## orthorhombic Mo2C (#58)
PBEsol+DMFT results
calculated E_g: 0.00 eV
lab value: Mo2C (phase not stated): band gap = 0 eV (a metal, no gap)

## tetragonal RbMgTlF4 (#107)
LDA results
calculated E_g: 3.97 eV